{"formula": "a-InGaZnO₄ slab with a surface OH concentration of 6.9 per nm²", "case": "reaction O-H* + SiHCl3 → O-SiHCl2* + HCl (first ligand exchange), computational cell spanning 1.16 nm^2", "xc": "HSE06-D3(BJ)//r2SCAN+rVV10", "remark": "r2SCAN+rVV10 missed its lab check on barriers; a higher saddle may lie on the way; one patch of a glass that a learned potential made", "saddle-point energy relative to the reactant asymptote [eV]": -0.92, "Ea,rev (from adsorbed products) [eV]": 0.36}